Calculated properties

crystal & method & remark & result \\
\hline
a-Ge–Sb–Te (10 at.% Ge, 60 at.% Sb and 30 at.% Te) & r²SCAN+rVV10 & a learned potential made the glass & mass density (ρ) 6.010 g/cc; elastic modulus (E) 28.2 GPa; mean coordination 2.95; per-atom formation energy 0.0848 eV/atom \\
a-Zr0.83Al0.11La0.06O1.92 & r²SCAN+rVV10 & a learned potential made the glass & mass density (ρ) 5.389 g/cc; elastic modulus (E) 132 GPa; ⟨CN_cation⟩ 6.42; mean bond length 2.136 Å; per-atom formation energy -3.63 eV/atom \\
a-Ta0.59La0.33Ge0.08O2.13 & r²SCAN+rVV10 & a learned potential made the glass & mass density (ρ) 7.072 g/cc; elastic modulus (E) 90.8 GPa; ⟨CN_cation⟩ 6.19; mean bond length 2.182 Å; per-atom formation energy -3.21 eV/atom \\
amorphous Si54B38K8 oxide & r²SCAN+rVV10 & a learned potential made the glass & mass density (ρ) 2.094 g/cc; elastic modulus (E) 38.9 GPa; ⟨CN_cation⟩ 3.90; mean bond length 1.739 Å; per-atom formation energy -2.79 eV/atom \\